DFT results

crystal & space group & system & method & remark & result \\
\hline
GeO$_{2}$(110) (rutile, fluorinated, initial terminal F: 5.6 nm⁻², initial bridging F: 5.6 nm⁻², HF adsorbed: 7.5 nm⁻²) & - & reaction HF(g) → HF(surface, split or whole), 1.07 nm² cell & HSE06//r²SCAN+rVV10 & not checked against measurements; a rebuilt layer, which a real surface needn't reach; sensitive to the slab's thickness & cumulative average reaction energy up to this coverage, starting from zero -0.57 eV; interval-averaged reaction energy (coverage from 5.6/nm² to the current coverage) -0.81 eV \\
amorphous phase of In-Ga-Zn-O with 5:1:6 cation stoichiometry & - & O atom (bonded to 3 In; 3.08 Å from the defect) at an O vacancy (charge 0; the missing O was bonded to 2 In and 2 Zn; nearest metals In at 1.7 Å, Zn at 1.7 Å, In at 2.4 Å, Zn at 2.7 Å and Zn at 3.1 Å) & r2SCAN & not checked against measurements; a learned potential made the glass; with the core hole its sign may differ & initial-state O 1s core-level shift (CLS) from the mean O binding energy in the defect-free film -0.28 eV; initial-state contribution to the O 1s binding energy shift, referenced to the same atom with no defect present -0.01 eV \\
amorphous phase of In-Ga-Zn-O with 1:3:6 cation stoichiometry & - & O atom (bonded to 1 Ga and 2 Zn; 2.55 Å from the defect) at an O vacancy holding two H (charge +2; as one H on metal and a hydroxyl; the missing O was bonded to 2 Ga and 1 Zn; nearest metals Ga at 1.8 Å, Ga at 1.9 Å, Zn at 2.6 Å, Zn at 3.2 Å and Ga at 3.4 Å) & r2SCAN & not checked against measurements; a learned potential made the glass; without the cell's charged background, about 0.2 eV higher per unit of positive charge; with the core hole its sign may differ & initial-state O 1s core-level shift (CLS) from the mean O binding energy in the defect-free film -0.23 eV; initial-state contribution to the O 1s binding energy shift, referenced to the same atom with no defect present 0.26 eV \\
amorphous SiO$_{2}$ with a monoclinic HfO$_{2}$(001) overlayer & - & O atom (bonded to 1 Si at 1.62 Å and 1 Hf at 2.02 Å with an angle of 149°; 2.5 Å from the defect's centre; 1.3 Å into the amorphous SiO2 from the interface) at an O vacancy with added 2 H (charge +2; 0.9 Å into the monoclinic HfO2 from the interface) in a stack & HSE06 ΔSCF & atoms' shifts narrowly missed their lab check; one small model of the interface; includes this model's interface dipole & O 1s XPS peak shift on the binding-energy scale, measured from the mean position inside the defect-free monoclinic-phase HfO$_{2}$ 0.69 eV \\
zircon (ZrSiO$_{4}$) & - & H$_{\mathrm{i}}$-P$_{\mathrm{Si}}$ associate, charge -1, spin 1/2, about C1 symmetry, nucleus: O with 1 Si at 1.61 Å and 2 Zr at 2.19 to 2.23 Å, 2.23 Å from the atom with the most spin & PBEsol on HSE06 geometries & this charge is never the stable one & isotropic ¹⁷O hyperfine constant A$_{iso}$ 5.46 MHz; anisotropic ¹⁷O hyperfine coupling constant b (A∥ = a + 2b) -0.48 MHz; net spin within the atom's Voronoi cell 0.025 electrons \\
unpassivated In$_{0.5}$Ga$_{0.5}$As(110) surface & - & etch step *Ga + *AsH2 + HCl(g) → *Ga-Cl + AsH3(g) (HCl turning AsH2 into AsH3, with its Cl going to Ga; once the site has reacted with 2 HCl), 1.46 nm² cell & HSE06-D3(BJ)//r²SCAN+rVV10 & not checked against measurements; other bonds change too; the alloy is an ordered stand-in & reaction energy E$_{rxn}$ (separated reactants to separated products, best of the sites sampled) -0.56 eV \\
the reaction Hf(NH2)F3* → HfF3* + NH2* on Hf/N-terminated HfN(100) & - & - & optB88-vdW//rev-vdW-DF2 & this method puts whole depositions too far uphill & Δ$_{r}$E for separately adsorbed species 0.85 eV \\
Ce-alloyed polar Pca2₁ HfO$_{2}$ with Ce on 12.5% of cation sites & - & (001) film at 0% biaxial strain, one quasi-random Hf28Ce4O64 cell, lowest unconstrained path found for polarization reversal in 32 formula units & LDA & not checked against measurements & ΔE$_{sw}$ (switching barrier) 43.6 meV per formula unit \\
amorphous phase of In-Ga-Zn-O with 1:1:4 cation stoichiometry & - & O atom (bonded to 1 In, 1 Ga and 2 Zn; 3.43 Å from the defect) at an O vacancy (charge +2; the missing O was bonded to 4 Zn; nearest metals Zn at 1.9 Å, Zn at 2.0 Å, Zn at 2.2 Å, Zn at 2.5 Å and Zn at 3.4 Å) & LAK on r²SCAN geometries & such values missed their lab check; a learned potential made the glass; includes a lasting rearrangement of the glass & ¹⁷O C_Q 2.25 MHz \\
wurtzite AlN & P63mc & Sc on Al's site next to interstitial N, charge -1, atom: N with 1 N at 1.49 Å, 2 Al at 1.76 to 1.88 Å and 1 Sc at 2.05 Å, part of the defect & PBEsol ΔSCF on r²SCAN geometries & such values missed their lab check & N 1s core-level shift relative to the perfect crystal -0.67 eV \\
aqueous conversion of [Cd(C2H7O7P2)(H2O)4]⁺ (octahedral, singlet, ligand bound by 1 alcohol OH and 1 phosphoryl O, protonated at coordinated alcohol O and phosphoryl O ×3) to [Cd(C2H7O7P2)(H2O)5]⁺ (octahedral, singlet, ligand bound by 1 phosphoryl O, protonated at alcohol O and phosphoryl O ×3) & - & balanced by liquid water; ligand, in any protonation state: 1-hydroxyethane-1,1-diphosphonate & PBE0-D3(BJ)/SMD//B3LYP-D4 with no outer waters & not checked against measurements & Gibbs energy change under standard-state conditions at 25 °C 5.7 kJ/mol \\
MgO & - & point defect Ni$_{\mathrm{Mg}}$, net spin 2 μB at charge 0 and 1 μB at charge -1 & DD-r²SCAN & such values missed their lab check & vertical excitation energy from the defect level to the CBM, initial charge state -1 2.95 eV; E$_{em}$^vert (h⁺ capture, initial q = -1) 5.67 eV; vertical photoionization energy for hole emission from charge state 0 8.61 eV \\